Calculated properties

In experiments on S (Fddd), the Young's modulus is 19.5 GPa. In experiments on S (amorphous, glassy), the Poisson's ratio is 0.379 (273 K).
Task: estimate the DFT-PBE result for trigonal S in P3₂21, #154 (remark: doubtful: the cell is unstable against strain in DFT).
Answer: Young's modulus (Hill average) 10.29 GPa and Poisson's ratio (Hill average) 0.257

Task: estimate the DFT-PBEsol result for PbO in P42/mmc.
Answer: Young's modulus (Hill average) 35.12 GPa, Poisson's ratio (Hill average) 0.407, longitudinal speed of sound in a polycrystal 2.911 km/s, transverse speed of sound in a polycrystal 1.151 km/s and elastic Debye temperature 143.8 K

Experiment gives HfO2 (monoclinic, P21/c) a Young's modulus of 246 GPa (ceramic, 298 K).
Task: estimate the DFT-r2SCAN result for HfO2 in P42/nmc.
Answer: Young's modulus (Hill average) 174.7 GPa, elastic constant C11 395.4 GPa, elastic constant C12 246.4 GPa, elastic constant C13 70.10 GPa and elastic constant C33 314.0 GPa